Formula & Space group & System & Theory & Result \\
\hline
CuBe2GaTe4 & I-42m & - & r2SCAN+rVV10, harmonic & lowest zone-centre optical mode frequency calculated with r2SCAN (negative if imaginary) 77 1/cm; highest optical phonon frequency at the Gamma point calculated with r2SCAN without LO/TO splitting 469 1/cm; r2SCAN frequency of the softest cell-doubling mode (imaginary shown as negative) 51 1/cm; largest imaginary phonon frequency (r2SCAN, given as negative, 0 if none) 0 1/cm; highest frequency in the r²SCAN phonon dispersion 483 1/cm; r2SCAN phonon frequency averaged over all modes 203 1/cm \\
Ti$_5$N$_7$ & P4/mmm & - & r2SCAN, harmonic & lowest zone-centre optical mode frequency calculated with r2SCAN (negative if imaginary) 99 1/cm; highest optical phonon frequency at the Gamma point calculated with r2SCAN without LO/TO splitting 2100 1/cm; r2SCAN frequency of the softest cell-doubling mode (imaginary shown as negative) 30 1/cm; largest imaginary phonon frequency (r2SCAN, given as negative, 0 if none) 0 1/cm; highest frequency in the r²SCAN phonon dispersion 2102 1/cm; r2SCAN phonon frequency averaged over all modes 419 1/cm \\
Lu$_2$ZnSe$_4$ & P6$_3$mc & - & r2SCAN+rVV10, harmonic & lowest zone-centre optical mode frequency calculated with r2SCAN (negative if imaginary) 38 1/cm; highest optical phonon frequency at the Gamma point calculated with r2SCAN without LO/TO splitting 255 1/cm; r2SCAN frequency of the softest cell-doubling mode (imaginary shown as negative) 24 1/cm; largest imaginary phonon frequency (r2SCAN, given as negative, 0 if none) 0 1/cm; highest frequency in the r²SCAN phonon dispersion 257 1/cm; r2SCAN phonon frequency averaged over all modes 133 1/cm \\
DyTm$_3$O$_6$ & Ia$\bar{3}$ & - & r2SCAN, harmonic & lowest zone-centre optical mode frequency calculated with r2SCAN (negative if imaginary) 81 1/cm; highest optical phonon frequency at the Gamma point calculated with r2SCAN without LO/TO splitting 611 1/cm; r2SCAN frequency of the softest cell-doubling mode (imaginary shown as negative) 55 1/cm; largest imaginary phonon frequency (r2SCAN, given as negative, 0 if none) 0 1/cm; highest frequency in the r²SCAN phonon dispersion 622 1/cm; r2SCAN phonon frequency averaged over all modes 313 1/cm \\
K$_4$Ta$_2$Se$_9$ & P$\bar{1}$ & - & r2SCAN, harmonic & lowest zone-centre optical mode frequency calculated with r2SCAN (negative if imaginary) 21 1/cm; highest optical phonon frequency at the Gamma point calculated with r2SCAN without LO/TO splitting 274 1/cm; r2SCAN frequency of the softest cell-doubling mode (imaginary shown as negative) 13 1/cm; largest imaginary phonon frequency (r2SCAN, given as negative, 0 if none) 0 1/cm; highest frequency in the r²SCAN phonon dispersion 284 1/cm; r2SCAN phonon frequency averaged over all modes 123 1/cm \\
D019 YAl$_3$ & - & - & r2SCAN, harmonic & lowest zone-centre optical mode frequency calculated with r2SCAN (negative if imaginary) 132 1/cm; highest optical phonon frequency at the Gamma point calculated with r2SCAN without LO/TO splitting 332 1/cm; r2SCAN frequency of the softest cell-doubling mode (imaginary shown as negative) 69 1/cm; largest imaginary phonon frequency (r2SCAN, given as negative, 0 if none) 0 1/cm; highest frequency in the r²SCAN phonon dispersion 333 1/cm; r2SCAN phonon frequency averaged over all modes 223 1/cm \\
CaYNi$_4$ & F$\bar{4}$3m & - & r2SCAN, harmonic & lowest zone-centre optical mode frequency calculated with r2SCAN (negative if imaginary) 140 1/cm; highest optical phonon frequency at the Gamma point calculated with r2SCAN without LO/TO splitting 244 1/cm; r2SCAN frequency of the softest cell-doubling mode (imaginary shown as negative) 84 1/cm; largest imaginary phonon frequency (r2SCAN, given as negative, 0 if none) 0 1/cm; highest frequency in the r²SCAN phonon dispersion 244 1/cm; r2SCAN phonon frequency averaged over all modes 167 1/cm \\
CaTbScO4 & Pnma & - & r2SCAN, harmonic & lowest zone-centre optical mode frequency calculated with r2SCAN (negative if imaginary) 66 1/cm; highest optical phonon frequency at the Gamma point calculated with r2SCAN without LO/TO splitting 603 1/cm; r2SCAN frequency of the softest cell-doubling mode (imaginary shown as negative) 65 1/cm; largest imaginary phonon frequency (r2SCAN, given as negative, 0 if none) 0 1/cm; highest frequency in the r²SCAN phonon dispersion 647 1/cm; r2SCAN phonon frequency averaged over all modes 327 1/cm \\
CsGe$_2$Nb$_8$Te$_8$ & P422 & element: Cs & r2SCAN+rVV10, harmonic & lowest zone-centre optical mode frequency calculated with r2SCAN (negative if imaginary) -17 1/cm; highest optical phonon frequency at the Gamma point calculated with r2SCAN without LO/TO splitting 364 1/cm; r2SCAN frequency of the softest cell-doubling mode (imaginary shown as negative) -7 1/cm; largest imaginary phonon frequency (r2SCAN, given as negative, 0 if none) -17 1/cm; highest frequency in the r²SCAN phonon dispersion 364 1/cm \\
orthorhombic perovskite NaTaO$_3$ & Pnma & element: Na & r2SCAN, harmonic & lowest zone-centre optical mode frequency calculated with r2SCAN (negative if imaginary) 57 1/cm; highest optical phonon frequency at the Gamma point calculated with r2SCAN without LO/TO splitting 948 1/cm; r2SCAN frequency of the softest cell-doubling mode (imaginary shown as negative) 44 1/cm; largest imaginary phonon frequency (r2SCAN, given as negative, 0 if none) 0 1/cm; highest frequency in the r²SCAN phonon dispersion 948 1/cm; r2SCAN phonon frequency averaged over all modes 326 1/cm \\
Li2PtAl2 & R-3m & - & r2SCAN, harmonic & lowest zone-centre optical mode frequency calculated with r2SCAN (negative if imaginary) 187 1/cm; highest optical phonon frequency at the Gamma point calculated with r2SCAN without LO/TO splitting 433 1/cm; r2SCAN frequency of the softest cell-doubling mode (imaginary shown as negative) 68 1/cm; largest imaginary phonon frequency (r2SCAN, given as negative, 0 if none) 0 1/cm; highest frequency in the r²SCAN phonon dispersion 445 1/cm; r2SCAN phonon frequency averaged over all modes 265 1/cm \\
α-MnAs & - & - & r2SCAN, harmonic & lowest zone-centre optical mode frequency calculated with r2SCAN (negative if imaginary) 142 1/cm; highest optical phonon frequency at the Gamma point calculated with r2SCAN without LO/TO splitting 269 1/cm; r2SCAN frequency of the softest cell-doubling mode (imaginary shown as negative) 78 1/cm; largest imaginary phonon frequency (r2SCAN, given as negative, 0 if none) 0 1/cm; highest frequency in the r²SCAN phonon dispersion 269 1/cm; r2SCAN phonon frequency averaged over all modes 163 1/cm \\
WB & Pnma & - & r2SCAN, harmonic & lowest zone-centre optical mode frequency calculated with r2SCAN (negative if imaginary) 95 1/cm; highest optical phonon frequency at the Gamma point calculated with r2SCAN without LO/TO splitting 695 1/cm; r2SCAN frequency of the softest cell-doubling mode (imaginary shown as negative) 37 1/cm; largest imaginary phonon frequency (r2SCAN, given as negative, 0 if none) 0 1/cm; highest frequency in the r²SCAN phonon dispersion 710 1/cm; r2SCAN phonon frequency averaged over all modes 363 1/cm \\
LaPt$_3$Be$_2$ & P6/mmm & - & r2SCAN, harmonic & lowest zone-centre optical mode frequency calculated with r2SCAN (negative if imaginary) 74 1/cm; highest optical phonon frequency at the Gamma point calculated with r2SCAN without LO/TO splitting 541 1/cm; r2SCAN frequency of the softest cell-doubling mode (imaginary shown as negative) 40 1/cm; largest imaginary phonon frequency (r2SCAN, given as negative, 0 if none) 0 1/cm; highest frequency in the r²SCAN phonon dispersion 579 1/cm; r2SCAN phonon frequency averaged over all modes 213 1/cm \\
Zr$_3$O$_3$N$_2$ & P$\bar{1}$ & - & r2SCAN, harmonic & lowest zone-centre optical mode frequency calculated with r2SCAN (negative if imaginary) 102 1/cm; highest optical phonon frequency at the Gamma point calculated with r2SCAN without LO/TO splitting 808 1/cm; r2SCAN frequency of the softest cell-doubling mode (imaginary shown as negative) 51 1/cm; largest imaginary phonon frequency (r2SCAN, given as negative, 0 if none) 0 1/cm; highest frequency in the r²SCAN phonon dispersion 851 1/cm; r2SCAN phonon frequency averaged over all modes 369 1/cm \\
HgRh2S4 & Fd-3m & - & r2SCAN, harmonic & lowest zone-centre optical mode frequency calculated with r2SCAN (negative if imaginary) 60 1/cm; highest optical phonon frequency at the Gamma point calculated with r2SCAN without LO/TO splitting 399 1/cm; r2SCAN frequency of the softest cell-doubling mode (imaginary shown as negative) 47 1/cm; largest imaginary phonon frequency (r2SCAN, given as negative, 0 if none) 0 1/cm; highest frequency in the r²SCAN phonon dispersion 399 1/cm; r2SCAN phonon frequency averaged over all modes 240 1/cm \\
FeCo$_2$Si$_6$ & P$\bar{3}$m1 & - & r2SCAN, harmonic & lowest zone-centre optical mode frequency calculated with r2SCAN (negative if imaginary) 96 1/cm; highest optical phonon frequency at the Gamma point calculated with r2SCAN without LO/TO splitting 384 1/cm; r2SCAN frequency of the softest cell-doubling mode (imaginary shown as negative) 58 1/cm; largest imaginary phonon frequency (r2SCAN, given as negative, 0 if none) 0 1/cm; highest frequency in the r²SCAN phonon dispersion 401 1/cm; r2SCAN phonon frequency averaged over all modes 276 1/cm \\
Mg$_5$Ta$_4$O$_{15}$ & P1 & - & r2SCAN, harmonic & lowest zone-centre optical mode frequency calculated with r2SCAN (negative if imaginary) 81 1/cm; highest optical phonon frequency at the Gamma point calculated with r2SCAN without LO/TO splitting 865 1/cm; r2SCAN frequency of the softest cell-doubling mode (imaginary shown as negative) 41 1/cm; largest imaginary phonon frequency (r2SCAN, given as negative, 0 if none) 0 1/cm; highest frequency in the r²SCAN phonon dispersion 866 1/cm; r2SCAN phonon frequency averaged over all modes 390 1/cm \\